DFT results

Calculations on the reaction Ru(acac)2(CO)2* → Ru(acac)2(CO)* + CO* on Ru(0001) (acac: acetylacetonate) with RPBE//rev-vdW-DF2 (remark: this method puts whole depositions too far uphill) yield a reaction energy for separately adsorbed reactants and products of -0.73 eV.
Calculations on the reaction BuSH → SBu* + H* (by S-H scission, with the H going to the surface's O; BuSH = butanethiol) on (2×1)-O/Mo(110) with 1/2 ML of O at 3-fold sites (cell footprint 1.12 nm²) with r²SCAN+rVV10 (remark: not checked against measurements) yield a reaction energy with the products still adsorbed, referenced to the separated reactants of -1.83 eV.
Calculations on the reaction O-H* + Ru(dmpd)2 → O-Ru(dmpd)* + Hdmpd (Ru(dmpd)2 = bis(2,4-dimethylpentadienyl)ruthenium) at a full inhibitor layer of acetic acid (bound by AcOH + OH* → C2H3O2* + H2O; 0.7 per nm²) on methylated a-SiO2 slab modeling SiOCH, bearing 2.8 Si-CH3 groups and 1.4 OH groups per nm² (cell footprint 1.45 nm²) with HSE06-D3(BJ)//r²SCAN+rVV10 (remark: not checked against measurements; one patch of a glass that a learned potential made; the slab may have a lower form) yield a reaction energy with the products still adsorbed, referenced to the separated reactants of 1.84 eV and a reaction energy to the fully separated products, referenced to the separated reactants of 1.53 eV.
Calculations on the reaction Ru(tmm)(CO)3 → Ru(tmm)(CO)2* + CO (Ru(tmm)(CO)3 = tricarbonyl(trimethylenemethane)ruthenium) at a full inhibitor layer of (dimethylamino)trimethylsilane (bound by SiMe3(NMe2) + H* → SiC3H9* + C2H7N; 2.5 per nm²), less one molecule per cell, on amorphous HfO2 with 6.7 OH per 100 Å² of surface (cell footprint 1.19 nm²) with HSE06-D3(BJ)//r²SCAN+rVV10 (remark: not checked against measurements; one patch of a glass that a learned potential made) yield a reaction energy with the products still adsorbed, referenced to the separated reactants of 0.32 eV and a reaction energy to the fully separated products, referenced to the separated reactants of 0.63 eV.